DFT results

With HSE, we obtain for (V_N + F) near the interface of GaN(0001) with overlying Al2SiO5 (depth 1.5 Å in the GaN, Ga-polar (0001) face against Al2SiO5, interface 1) (remark: one site in one model; this method missed its lab check) an A_iso(69Ga) of the atom with the highest spin population, q = +1 of 788.9 MHz.